| Crystal | Space group | Method | Result |
|---|---|---|---|
| cubic ZnNi3O4 | No. 223 | DFT-PBEsol | cell volume per atom 9.2 A^3/atom |
| tetragonal Li3SbO4 (lithium orthoantimonate) | No. 139 | evGW@r2SCAN | calculated E_g^dir 5.309 eV |